{"formula": "HCHO adsorbed on bare Cu(111)", "case": "coverage 1.14 per nm², intact", "xc": "RPBE", "shortest interfacial C-Cu bond, adsorbate C to substrate Cu [angstrom]": 2.15}